Computed values

According to DFT-r2SCAN, IrAg2Sn8 [P-1] has an average volume per atom of 26 Å3/atom. According to r2SCAN+rVV10, Cs3KCd2Cl8 [P-3m1] has a m_e* (DOS) of 0.49 mₑ, an effective conduction band density of states (300 K) of 8.6e+18 per cm³, an energy separation between the two lowest conduction bands of 0.93 eV, a m_h of 3.8 mₑ, a hole DOS effective mass of 5.7 mₑ and a 300 K effective density of valence-band states N_V of 3.4e+20 per cm³. According to r2SCAN+rVV10, Sr8RhCu2 [C2/m] has a magnetization M of 0.1 Bohr magnetons per atom. According to DFT-HSE06, Cu2CoO4 [Fd-3m] has a max. abs. magnetic moment per Co atom (within atomic spheres) of 2.35 Bohr magnetons, a max. abs. magnetic moment per Cu atom (within atomic spheres) of 1.06 Bohr magnetons and a max. abs. magnetic moment per O atom (within atomic spheres) of 0.38 Bohr magnetons.